{"formula": "tetragonal Fe₄ZrSi₂ (100)", "sg": "P4₂/mnm, No. 136", "case": "film 10.3 angstroms in thickness", "xc": "GGA-PBEsol", "average nearest-neighbour interatomic distance [Å]": 2.345, "z_max − z_min of the slab's atomic positions [Å]": 9.768, "closest atom–atom distance [Å]": 2.274}
{"formula": "triclinic Al₂Fe₃Si₃", "sg": "P1̄, No. 2", "case": "molybdenum on the aluminum site (13-fold site), 1 out of 8", "xc": "PBEsol+SOC", "maximum absolute site-resolved orbital moment m_orb [μB]": 0.009}
{"formula": "monoclinic TlTe", "sg": "C2/c, No. 15", "case": "lead on the thallium site, 1 out of 16", "xc": "GGA-PBEsol", "ΔE_sub [eV]": -0.18}
{"formula": "orthorhombic PdRb₂F₂Cl₂", "sg": "Cmmm, No. 65", "case": "neutral native chlorine interstitial, cell size N_atoms = 28", "xc": "r²SCAN", "total spin magnetic moment of the cell [μB]": 1, "maximum site-projected spin moment [μB]": 0.250}
{"formula": "SiGe", "sg": "C2", "case": "(100) surface, 7.9 Å film, hydrogen-capped", "xc": "HSE", "valence band maximum below the vacuum level [eV]": 5.42}
{"formula": "trigonal Sn₃Sb₂Se₆", "sg": "P3̄1m, No. 162", "case": "copper on the tin site (site 2 of 2), 1 out of 9", "xc": "GGA-PBEsol", "remark": "doubtful", "density of states within about 0.4 eV of the Fermi energy [states/eV per atom]": 0.192}
{"formula": "orthorhombic Zn₅Pt₆Mn (010)", "sg": "Cmmm, No. 65", "case": "film 12.0 angstroms in thickness", "xc": "GGA-PBEsol", "remark": "not the ground state", "average nearest-neighbour interatomic distance [Å]": 2.620, "z_max − z_min of the slab's atomic positions [Å]": 10.26, "closest atom–atom distance [Å]": 2.570}
{"formula": "YSc2Ni3", "sg": "P4/mmm", "case": "(110) surface, 4.5 Å film", "xc": "HSE", "calculated band gap [eV]": 0.00}
{"formula": "rutile SnO₂", "sg": "P4₂/mnm, No. 136", "case": "rhodium on the tin site, 1 out of 16", "xc": "GGA-PBEsol", "ΔE_sub [eV]": 3.33}
{"formula": "tetragonal ordered YOBr₀.₅I₀.₅", "sg": "P4mm, No. 99", "case": "two-dimensional (2D) nanosheet, number of layers: 1", "xc": "HSE12", "calculated band gap [eV]": 4.83}
{"formula": "tetragonal Pd₁₂Mn₃Sb", "sg": "P4/mmm, No. 123", "case": "neutral manganese monovacancy (site 1 of 2), cell size N_atoms = 32", "xc": "r²SCAN", "density of states within about 0.4 eV of the Fermi energy [states/eV per atom]": 0.710, "spin polarisation in the vicinity of the Fermi level [%]": -10.63, "total spin magnetic moment of the cell [μB]": 26.06, "maximum site-projected spin moment [μB]": 4.316}
{"formula": "tetragonal MnY₂Se₄", "sg": "I4₁/amd, No. 141", "xc": "DFT-LDA", "maximum site-projected spin moment [μB]": 4.684}